Calculated properties

crystal & space group & system & functional & calculated band gap [eV] & measured \\
\hline
CaY4Se7 & Cm & - & revPBE0 & 2.16 & - \\
2H-SiC & - & [11$\bar{2}$0], [1$\bar{1}$00] shear strain component = +4.5% & HSE & 2.95 & unstrained SiC (2H, P63mc): band gap 3.33 eV (indirect) \\
SrInGaSe$_{4}$ & #23 & - & HSE & 2.95 & - \\
Mg$_{4}$SnTe$_{5}$ & #71 & - & MS1 & 0.00 & - \\